First-principles data

formula; space group; system; method; remark; result
ordered MnSe0.5Te0.5; R3m; (11-20)-oriented surface, film thickness 8.5 Å; r²SCAN; not the ground state; largest spin moment on one atom 4.346 μB
ordered In0.25Al0.75Sb; Pmm2; -; GGA-PBEsol; -; energy of formation -0.11 eV per atom
Hf2ZrC3; P-3m1; (10-10) surface, 5.7 Å film; r²SCAN; -; work function 4.11 eV
BN; Fmm2; two-dimensional (2D) nanosheet, 3-layer; GLLB-SC; -; mean electron mass 0.48 electron masses